[r2SCAN] amorphous phase of In-Ga-Zn-O with 2:1:3 cation stoichiometry, O atom (of a hydroxyl; neighbours Zn at 2.01 Å (which has 4 O), Zn at 2.12 Å (4 O), In at 2.34 Å (5 O); H at 0.972 Å; 0.97 Å from the defect) at interstitial H (charge -1; as a hydroxyl; nearest metals Zn at 2.4 Å, Zn at 2.6 Å, In at 2.7 Å, In at 2.7 Å and Zn at 2.8 Å) (remark: such values missed their lab check; a learned potential made the glass; it may ionize in a larger cell; metals trap two of the electrons, and in HSE06 such forms are almost never as stable as charge +1; includes a lasting rearrangement of the glass): quadrupole coupling C_Q of ¹⁷O = -5.55 MHz, field-gradient asymmetry η = 0.41
[r2SCAN] ZnO (space group P63mc), interstitial H at the I2 stacking fault on (0001), charge +1 (remark: not checked against measurements): segregation energy (on the lowest site in the fault, negative if bound, from the side of the polar fault on which the guest's energy is lower) = 0.010 eV, segregation energy (on the lowest site near the fault, negative if bound, from the side of the polar fault on which the guest's energy is lower) = -0.014 eV
[CCSD(T)//ωB97X-D3(BJ)] gas-phase dissociative ionization e⁻ + BBr3(OMe2) → BBr3⁺ + Me2O + 2 e⁻ (remark: not checked against measurements): thermochemical threshold energy at 0 K = 11.09 eV
[r2SCAN+rVV10] Si27C18O45H54 supercell representing low-k OSG (SiCOH) with 2 terminal methyls per 3 Si, reaction Si-CH3 + H2 → Si-H + CH4 of one molecule with one Si-CH3 bond, at one 1.84 Å bond picked for a low product, with the attacked Si bonded to 3 O and 1 C, and the leaving C to 3 H and 1 Si at angles of 107°, 112° and 113° to the bond, at the transition state (remark: the glass is a bond-switching model; other bonds change too): Bader charge of the attacked Si = 3.19 e, Bader charge of the leaving C = -0.54 e, Bader charge of the molecule's attacking H = -0.52 e, Bader charge of the transferred H = 0.10 e
[ωB97M-V//ωB97X-D3(BJ)] gaseous IrCl, name: iridium monochloride (remark: not checked against measurements; includes a large, rough spin-orbit shift; a ground state's spin is unsure): adiabatic electron affinity = 1.75 eV, anion vertical detachment energy = 1.93 eV
[HSE06 (relaxed in HSE06)] molecular O2 at an interstitial site in a-Ga-Zn-O (Ga:Zn atomic ratio 1:2), site bordering a void, geometry at charge 0: spin-triplet O2, both O atoms without metal bonds (remark: a learned potential made the glass; not checked against measurements, and a related check on crystals missed; one site in one model): transition level below conduction band (0/-1) = 0.63 eV
[PBEsol] calcium- and zirconium-codoped wurtzite GaN, with 8.33% and 8.33% of cation sites occupied, respectively, single-domain (0001) epitaxial film, +2% biaxial strain, alloy modeled by one Ga40Ca4Zr4N48 SQS (remark: the same calculation in r2SCAN+rVV10 missed its lab check): piezoelectric constant d33,f of a clamped film (along its normal) = 6.14 pm/V
[r2SCAN+rVV10//rev-vdW-DF2] CH3CHO* dissociation to CH3CO* + H* on the CoAl(110) surface exposing both Al and Co (remark: not checked against measurements; the slab's lower magnetic state isn't used): reaction energy (each species adsorbed separately) = -0.60 eV
[scalar-relativistic Hartree-Fock] neutral He atom interacting with a neutral Zr atom in vacuum, lowest state found, E(AB) − E(A) − E(B) (remark: not checked against measurements): interaction energy (0.7 Å apart) = 76.80 eV, interaction energy (0.8 Å apart) = 49.53 eV, interaction energy (0.9 Å apart) = 32.96 eV, interaction energy (1 Å apart) = 22.21 eV, interaction energy (1.1 Å apart) = 14.96 eV, interaction energy (1.2 Å apart) = 10.03 eV
[rev-vdW-DF2 on r2SCAN+rVV10 geometries] Si2N2O (amorphous), one Kr atom (remark: not checked against measurements; a learned potential made the glass): barrier to permeation (highest point of the easiest path through the glass, relative to the free gas, median over 5 cells) = 6.30 eV
[r2SCAN] amorphous In-Ga-O with In:Ga = 2:1, O atom (bonded to 4 In; to 5 In without the defect; 2.65 Å from the defect) at an O vacancy holding two H (charge 0; as two H on metals; the missing O was bonded to 4 In; nearest metals In at 2.1 Å, In at 2.2 Å, In at 2.6 Å, In at 2.6 Å and In at 3.5 Å) (remark: such values missed their lab check; a learned potential made the glass): quadrupole coupling C_Q of ¹⁷O = -1.75 MHz, field-gradient asymmetry η = 0.40
[r2SCAN-D4//PBE0-D3(BJ)] the gas-phase reaction P(tBu)3 → P(tBu)2 + tBu: bond dissociation enthalpy at 298 K = 185.2 kJ/mol
[PBEsol] CaF2-type cobalt disilicide, Pt-for-Co substitution (Pt_Co) (remark: not checked against measurements): change in formation energy at a hydrostatic volume change of -1.5% = 168 meV, change in formation energy at a hydrostatic volume change of +1.5% = -160 meV, change in formation energy at -2% biaxial strain in the (001) plane = 163 meV, change in formation energy at +2% biaxial strain in the (001) plane = -182 meV, change in formation energy at -1% strain under uniaxial stress along [100] = 25 meV, change in formation energy at +1% strain under uniaxial stress along [100] = -28 meV
[rev-vdW-DF2 with HSE06 band edges] ordered Sc0.125Al0.875N (space group Cm, No. 8), Be-for-Al substitution (Be_Al), ordered alloy, Wyckoff position 2a, coordinated by 4 N at an average distance of 1.91 Å, chemical potentials referenced to the elemental phases (remark: not checked against measurements): formation energy with Fermi level in mid gap = 1.72 eV, most stable charge with Fermi level in mid gap = -1 e
[r2SCAN+rVV10] bare Ir(111) surface, S atom (bonded to 3 Ir of the surface) of reacted H2S (split into S (on Ir) and 2 × H (on Ir)), surface concentration Γ = 0.98 nm⁻² (remark: other products may be lower): shortest bond length S-Ir (to the surface) = 2.27 Å, longest bond length S-Ir (to the surface) = 2.29 Å, height above the adsorbate-free surface's top heavy atom = 1.7 Å
[RPBE on rescaled r2SCAN geometries] ruthenium monosilicide (RuSi) (space group Pm-3m, No. 221), freestanding 0.44 nm thick membrane with (100) surface orientation, made, 3-atomic-layer slab, Si termination on both surfaces, 300 K, current ∥ [011] (remark: not checked against measurements): ballistic conductance per width (Fermi level shifted by -0.2 eV) = 4.86 G₀/nm, ballistic conductance per width (Fermi level shifted by -0.1 eV) = 4.88 G₀/nm, ballistic conductance per width (Fermi level shifted by +0.1 eV) = 5.61 G₀/nm, ballistic conductance per width (Fermi level shifted by +0.2 eV) = 5.47 G₀/nm